DFT results

Ge monolayer on Si(001)-(2×1), bare except at the reaction site, reaction H* + H* → H2(g) (recombinative desorption) at the two atoms of one dimer (Ge-H and Ge-H), 2.36 nm² cell
functional: r2SCAN+rVV10
remark: other bonds change too; the surface rearranged as it relaxed
ZPE contribution to the activation energy: -0.11 eV
zero-point energy correction to the reaction energy to the separated products: -0.14 eV

SiO₂(101) surface (α-cristobalite) bearing 4.9 OH/nm² as single silanols, reaction O-SiMe3* + AlMe3 → O-AlMe2* + SiMe4 (inhibitor's displacement; following O-H* + SiMe3(NMe2) → O-SiMe3* + HNMe2; the grafted Si is bonded to one O of the surface), 1.63 nm² cell
functional: r2SCAN+rVV10
zero-point energy correction to the activation energy from the adsorbed state: 0.00 eV
ZPE(TS) − ZPE(separated reactants): 0.02 eV
zero-point energy correction to the adsorption energy before reaction: 0.01 eV
zero-point vibrational energy (ZPVE) correction to the reaction energy between separated reactants and separated products: 0.04 eV

bare AlN(0001) with a (2×2) Al adatom reconstruction, reaction H2O(g) → OH* + H* (dissociative adsorption; OH goes to the Al rest atom and H to the Al adatom) at an adatom and the nearest rest atom (bare Al and bare Al), 1.00 nm² cell
functional: r2SCAN+rVV10
zero-point energy correction to the activation barrier from the adsorbed state: -0.15 eV
ΔZPE (separated reactants → transition state): -0.07 eV
zero-point energy correction to the adsorption energy before reaction: 0.08 eV
zero-point correction to the reaction energy (from the separated reactants to the product): 0.00 eV

otherwise clean Si(001)-(2×1) surface, reaction GaCl2* → GaCl* + Cl* (decomposition of an adsorbed fragment; the group's Cl moves to a surface Si atom that is three or more bonds from its site, and its Ga atom bonds to a surface Si atom that is two bonds from its site) at the two atoms of one dimer (Si-GaCl2 and Si-Cl), 2.36 nm² cell
functional: r2SCAN+rVV10
remark: the reference surface isn't in its lowest form
zero-point correction to the activation barrier (from an intermediate): -0.01 eV

H-terminated Si(001)-(2×1) under −3.0% biaxial strain, reaction C (second layer) + Si (top layer) → C (top layer) + Si (second layer) (direct exchange between the top two layers; the two bonded atoms swap places directly, with no adatom or vacancy to help), 2.22 nm² cell
functional: r2SCAN+rVV10
ZPE contribution to the activation energy: -0.01 eV
zero-point energy correction to the reaction energy: 0.08 eV

(100) germanium with a 2×1 dimer reconstruction and every dimer atom singly H-terminated, etch step (*Ge)2(*GeH)GeF + H2O(g) → (*Ge)2GeF(OH) + *GeH2 (H2O breaking the Ge-Ge dimer bond), 1.28 nm² cell
functional: r2SCAN+rVV10
ZPE correction to the activation energy from the adsorbed state: -0.02 eV
ΔZPE (separated reactants → TS): 0.05 eV
ZPE correction to the reactant adsorption energy: 0.07 eV
vibrational zero-point correction to the product energy with respect to the infinitely separated reactants: -0.02 eV

Ru(0001) with 1.0 F per nm² on its terrace, etch step *RuO3 + *F → RuO3F(g) (the Ru is an adatom, and takes F from the terrace), 1.01 nm² cell
functional: r2SCAN+rVV10
remark: other bonds change too
zero-point-energy contribution to the activation barrier: -0.02 eV

hydroxylated beta-Ga₂O₃ (010) surface with 5.8 terminal and 5.8 bridging OH groups per square nanometre, reaction O-GaMe2* + O → O-GaMe(CH2)* + OH (hydrogen abstraction by a radical; following O-H* + GaMe3 → O-GaMe2* + CH4; the grafted Ga is bonded to one O and one OH of the surface), 1.37 nm² cell
functional: r2SCAN+rVV10
zero-point energy correction to the activation energy from the adsorbed state: -0.15 eV
ZPE(TS) − ZPE(separated reactants): -0.12 eV
zero-point energy correction to the adsorption energy before reaction: 0.03 eV
zero-point vibrational energy (ZPVE) correction to the reaction energy between separated reactants and separated products: -0.11 eV

β-Si₃N₄(0001) with respective NH₂ and NH surface densities of 6.0 and 6.0 nm⁻², reaction N-H* + AlMe2(OiPr) → N-AlMe2* + iPrOH (first ligand exchange), 1.50 nm² cell
functional: r2SCAN+rVV10
zero-point energy correction to the activation barrier from the adsorbed state: -0.09 eV
ΔZPE (separated reactants → transition state): -0.05 eV
zero-point energy correction to the adsorption energy before reaction: 0.03 eV
change in zero-point energy from isolated reactants to isolated products: 0.00 eV